Q: What does DFT-PBEsol give for GdAlO3 perovskite [Pnma] (remark: of the electrons alone, at long wavelengths)?
A: The birefringence is 0.0345.

Q: What does DFT-r2SCAN give for SmNbO4 [C2/c] (remark: of the electrons alone, at long wavelengths)?
A: The birefringence is 0.108.

Q: What does DFT-r2SCAN give for monazite NdPO$_{4}$ (remark: of the electrons alone, at long wavelengths)?
A: The birefringence is 0.0690.

Q: What does DFT-r2SCAN give for KNO$_{3}$ phase II (remark: of the electrons alone, at long wavelengths)?
A: The birefringence is 0.161.
In experiments on it, the size of the birefringence is 0.17 (orthorhombic nitre, at 589 nm).

Q: What does DFT-r2SCAN give for rutile TiO$_{2}$ [P4$_{2}$/mnm, No. 136] (remark: of the electrons alone, at long wavelengths)?
A: The birefringence is 0.231.
Experiment gives it a size of the birefringence of 0.2869 (rutile, at 589 nm, 298 K).

Task: estimate the DFT-r2SCAN result for tetragonal Ba1 La2 O5 Zn1 [I4/mcm, No. 140] (remark: of the electrons alone, at long wavelengths).
Answer: birefringence 0.0296

Task: estimate the DFT-r2SCAN result for La2MgTiO6 [P21/c] (remark: of the electrons alone, at long wavelengths).
Answer: birefringence 0.0323

Task: estimate the DFT-r2SCAN result for α-BiTaO$_{4}$ (remark: of the electrons alone, at long wavelengths).
Answer: birefringence 0.0629